Calculated properties

compound & theory & work per unit area to separate the interface into two free surfaces [J m-2] & minimum atom–atom distance between film and substrate [Å] \\
\hline
rhombohedral barium titanate (112̄0) on top of monoclinic bismuth scandate (010) & r²SCAN+rVV10 & 1.96 & 1.94 \\